{"formula": "CaMnO2", "sg": "Fd-3m", "xc": "HSE06", "sizes of the largest moments within atomic spheres (Mn) [μB]": 4.32}
{"formula": "Sr3Fe2MoO9", "sg": "P-3m1", "xc": "HSE06", "sizes of the largest moments within atomic spheres (Fe) [μB]": 3.90}
{"formula": "Rb2Ir3NbO12", "sg": "C2", "xc": "HSE06", "sizes of the largest moments within atomic spheres (Ir) [μB]": 1.01, "sizes of the largest moments within atomic spheres (O) [μB]": 0.32}
{"formula": "Na2UTaO6", "sg": "P4mm", "xc": "HSE06", "sizes of the largest moments within atomic spheres (U) [μB]": 0.87}
{"formula": "RbKNaF4", "sg": "Cmc21", "xc": "HSE06", "sizes of the largest moments within atomic spheres (F) [μB]": 0.48}
{"formula": "RbFe2Cl8", "sg": "C2/m", "xc": "HSE06", "sizes of the largest moments within atomic spheres (Fe) [μB]": 3.86, "sizes of the largest moments within atomic spheres (Cl) [μB]": 0.15}
{"formula": "Ca2FeCrO5", "sg": "Pnma", "xc": "HSE06", "sizes of the largest moments within atomic spheres (Fe) [μB]": 3.74, "sizes of the largest moments within atomic spheres (Cr) [μB]": 2.37, "sizes of the largest moments within atomic spheres (O) [μB]": 0.19}
{"formula": "h-YFO", "sg": "P63/mmc", "xc": "HSE06", "sizes of the largest moments within atomic spheres (Fe) [μB]": 3.91, "sizes of the largest moments within atomic spheres (O) [μB]": 0.11}
{"formula": "NaAg2MnCl6", "sg": "P1", "xc": "HSE06", "sizes of the largest moments within atomic spheres (Mn) [μB]": 4.47, "sizes of the largest moments within atomic spheres (Ag) [μB]": 0.34, "sizes of the largest moments within atomic spheres (Cl) [μB]": 0.10}
{"formula": "Ra2MgPaO6", "sg": "Fm-3m", "xc": "HSE06", "sizes of the largest moments within atomic spheres (O) [μB]": 0.17}
{"formula": "NaMg2VF8", "sg": "Cmmm", "xc": "HSE06", "sizes of the largest moments within atomic spheres (V) [μB]": 1.54}
{"formula": "Cs3ThU2O9", "sg": "P3m1", "xc": "HSE06", "sizes of the largest moments within atomic spheres (U) [μB]": 0.89}